Simulation summary

Calculations on a C atom (bonded to 2 H, C and Ga; one of 2 alike) of intact adsorbed GaEt3 on bare monoclinic-phase HfO2 (001) substrate (at a coverage of 0.95/nm²) with HSE06 ΔSCF on r2SCAN+rVV10 geometries (remark: its lab check passed, but had no case like this; the surface is metastable, as it has a lower form) yield a C 1s binding energy (referenced to the vacuum level of the adsorbate-free surface, calibrated to one measured line) of 288.91 eV.
Calculations on a surface C atom (bonded to 3 H, and to C of the adsorbate; 1.3 Å below the adsorbate-free surface's top heavy atom) beside reacted trifluoroacetylacetone (enol) (turned into C6H8F3O2 (with CH3 from the slab, on Si)) on SiO2(101) (α-cristobalite, OSiMe3: 2.4 nm⁻², OH: 2.4 nm⁻²) (at a coverage of 0.61/nm²) with r2SCAN ΔSCF on r2SCAN+rVV10 geometries (remark: its lab check passed, but had no case like this; one of several forms of this termination; other products may be lower) yield a C 1s binding energy (referenced to the vacuum level of the adsorbate-free surface, calibrated to one measured line) of 289.36 eV.